Simulation summary

| crystal | system | functional | remark | result |
|---|---|---|---|---|
| gaseous Si(OH)4 | name: tetrahydroxysilane | binary-encounter-Bethe (BEB) theory on G0W0 levels//ωB97X-D3(BJ) | this method missed its lab check | peak total electron-impact ionization cross section 10.3 Å² |
| gaseous B(allyl)Cl2 | name: (allyl)dichloroborane | binary-encounter-Bethe (BEB) theory on G0W0 levels//ωB97X-D3(BJ) | this method missed its lab check | peak total electron-impact ionization cross section 16.3 Å² |
| gaseous SbF3 | name: antimony trifluoride | binary-encounter-Bethe (BEB) theory on Hartree-Fock orbitals with an ωB97M-V threshold | this method missed its lab check | peak total electron-impact ionization cross section 5.97 Å² |
| gaseous NiF(dmap) | name: (1-dimethylamino-2-propoxo)fluoronickel | binary-encounter-Bethe (BEB) theory on G0W0 levels//ωB97X-D3(BJ) | not checked against measurements | peak total electron-impact ionization cross section 21.7 Å²; electron energy at the peak of the ionization cross section 92 eV |